Simulation summary

thermal ALD of Rh on Rh(111) from Rh(hfac)(CO)2, then AlH3(N(CH3)3), doses: 10 Pa for 2 s then 100 Pa for 10 s, with 5 s purges, hfac: hexafluoroacetylacetonate
functional: a mean-field microkinetic model on rev-vdW-DF2 (worse than guessing on published processes)
remark: this model missed its lab check; the model has no sink for the precursor's carbon, so any that stays limits growth; by-products leave only because the model's crowding weakens their binding; the cycles deposit an excess of the co-reactant's metal, off the film's composition, with solid RhAl favoured; the co-reactant alone keeps depositing its own metal; not yet steady
net Rh loading per cycle at T = 300 °C: 3.7 atoms/nm²